- reaction Mo(acac)* → Mo(CH3C(O)CHC(CH2)O)* + H* on Mo(111), acac: acetylacetonate: RPBE//rev-vdW-DF2 intrinsic activation energy of the surface step, from the adsorbed reactant 0.57 eV
- gas-phase dissociation WOF4(OMe2)⁻ → WF4(OMe2) + O⁻: ωB97M-V//ωB97X-D3(BJ) (remark: not checked against measurements) fragmentation energy at 0 K 7.63 eV
- amorphous HfF4 model, top Hf atom (originally bonded to 6 F) carrying 2 Cl (the surface has 2 F fewer), 1.39 nm² supercell: r2SCAN+rVV10 (remark: one site of one small amorphous model) Bader charge q of the hafnium atom 2.71 e, summed ligand Bader charge -1.18 e, outward atomic displacement of Hf 0.02 Å, shortest Hf-surface bond distance, d_min 2.05 Å, residual coordination number of the Hf atom to the surface 4
- gaseous GaF3(CO), name: carbonyltrifluorogallium: ωB97M-V//ωB97X-D3(BJ) C 2p component of the MO hosting the attached electron after geometry relaxation of the anion 52 %, O 2p component of the MO hosting the attached electron after geometry relaxation of the anion 26 %, F 2p component of the MO hosting the attached electron after geometry relaxation of the anion 7 %, Ga 4s component of the MO hosting the attached electron after geometry relaxation of the anion 6 %, added-electron orbital character not attributable to occupied free-atom shells (geometry-optimized anion) 6 %, excess-electron orbital RMS radius (optimised anion) 1.6 Å